According to WC, trigonal Ca₃Cu₂Zn₂P₄ (P-3m1) (uniaxial [0001] strain of -3%) (remark: doubtful: the gap is so narrow that the bands may be crossed or inverted) has a theoretical bandgap energy of 0.1 eV. At the SCAN level, rhombohedral CdBiSbTe (R3m) (at the lattice parameters of CdInSbTe) shows a theoretical bandgap energy of 0.2 eV. According to PBE0, GeSiO4 (I41md) has a theoretical bandgap energy of 6.0 eV. According to HSE06 hybrid DFT, Al5As3Sb2 (Imm2) (+2% biaxial strain in the (001) plane) has a theoretical bandgap energy of 1.4 eV.